DFT results

When NbNi2P2 (P-3m1) is calculated with DFT-r2SCAN (remark: metallic, and in good metals electrons carry most of the heat), the Pugh's ductility index (B/G) is 2.76, the P-wave velocity V$_{P}$ is 6.55 km s⁻¹, the S-wave velocity V$_{S}$ is 3.24 km s⁻¹, the average acoustic velocity is 3.64 km s⁻¹, the θ$_{D}$ is 455 K and the κ$_{min}$ is 1.3 W m-1 K-1.

When monoclinic AuSb$_{5}$ (C2/m, monoclinic) is calculated with r2SCAN+rVV10, the avg. Bader vol. (Au) is 25.0 Å3 and the avg. Bader vol. (Sb) is 27.1 Å3.

We ran r2SCAN+rVV10 shifted to the HSE06 gap on trigonal CsNaCeBr$_{6}$ (P$\bar{3}$1c, trigonal) and found that its computed onset energy in excess of the band gap E$_{g}$ is 0.16 eV, its absorption threshold for vertical transitions at α = 10 μm⁻¹ is 2.92 eV, its direct contribution to the absorption coefficient at 589 nm is 0.00 per μm and its ideal solar conversion efficiency of a 0.5 micron thick PV cell without phonon-assisted absorption is 6.0 %.

We ran DFT-r2SCAN on MnRuIrSi (F-43m) and found that its small-sphere absorption in water over the 400–700 nm range is 10 μm²/μm³ and its small-sphere absorption in water over the 700–1350 nm range is 4.1 μm²/μm³.

We ran DFT-r2SCAN on ScFeP (P21/m) and found that its number of electrons in occupied 3d states per Sc atom is 2.1, its band center ε_3d − E$_{F}$ of occupied Sc states is -2.79 eV, its number of electrons in occupied 3d states per Fe atom is 6.8, its band center ε_3d − E$_{F}$ of occupied Fe states is -2.65 eV, its number of electrons in occupied 3p states per P atom is 4.0 and its band center ε_3p − E$_{F}$ of occupied P states is -4.55 eV.

When Ni2ZrSi (P63/mmc) is calculated with DFT-r2SCAN, the average Bader charge of Ni is -0.81 e, the average Bader charge of Zr is 1.70 e and the average Bader charge of Si is -0.08 e.

When tetragonal Mn$_{2}$RhPt (I4/mmm, tetragonal) is calculated with DFT-r2SCAN, the 3d-projected local density of states at the Fermi level per eV per manganese atom is 0.58, the 4d-projected local density of states at the Fermi level per eV per rhodium atom is 1.63 and the 5d-projected local density of states at the Fermi level per eV per platinum atom is 0.78.

We ran DFT-r2SCAN on monoclinic Ir$_{2}$ZnAl$_{8}$ (C2/m, monoclinic) and found that its optical reflectivity R at 450 nm is 53 %, its optical reflectivity R at 550 nm is 56 %, its optical reflectivity R at 633 nm is 53 % and its optical reflectivity R at 650 nm is 53 %.

When rhombohedral CrSiS$_{3}$ (R$\bar{3}$, rhombohedral) is calculated with r2SCAN+rVV10, the closest Si–S contact distance is 2.14 Å and the closest Cr–S contact distance is 2.45 Å.

We ran DFT-r2SCAN on orthorhombic LaScSi$_{3}$ (Cmcm, orthorhombic) and found that its imaginary dielectric function ε$_{2}$ (interband only) at 3 eV is 12 and its imaginary dielectric function ε$_{2}$ (interband only) at 5 eV is 9.3.

When orthorhombic Zr$_{2}$Ir$_{2}$Al (Immm, orthorhombic) is calculated with DFT-r2SCAN, the 4d-projected local density of states at the Fermi level per eV per zirconium atom is 0.98, the 5d-projected local density of states at the Fermi level per eV per iridium atom is 0.33 and the 3p-projected local density of states at the Fermi level per eV per aluminum atom is 0.41.

When tetragonal ScIn (P4/mmm, tetragonal) is calculated with DFT-r2SCAN, the ⟨ε$_{2}$^inter⟩ (800–2500 nm) is 23.